Calculated properties

Within r²SCAN+rVV10, the ligand transfer F* + AlCl(CH3)2 → CH3* + AlFCl(CH3), which hands CH3 to a top In atom (originally bonded to 6 F; already with 2 CH3 in place of as many F) on InF3(01-12) (1.17 nm² cell) (remark: other bonds change too) is found to have a Bader charge on the reacting F atom in the transition state of -0.88 e, a Bader charge on the reacting Al atom in the transition state of 2.44 e and a Bader charge on the reacting C atom in the transition state of -0.43 e. The etch step *Ru + *F → RuF(g) (the Ru is an adatom, and takes F from the terrace) on Ru(10-10) with 1.1 F per nm² on its terrace (0.92 nm² cell) was studied in r²SCAN+rVV10 (remark: its electronic state is in doubt; r2SCAN+rVV10's magnetism here may be an artefact; the saddle may be that of another motion), where its Bader charge on the reacting F atom in the transition state equals -0.65 e. The ligand transfer F* + AlCl(CH3)2 → Cl* + AlF(CH3)2, which hands Cl to a top Al atom (originally bonded to 5 F) on α-AlF3(11-20) (1.39 nm² cell) was studied in r²SCAN+rVV10, where its Bader charge on the reacting F atom in the transition state equals -0.92 e and its Bader charge on the reacting Cl atom in the transition state equals -0.81 e.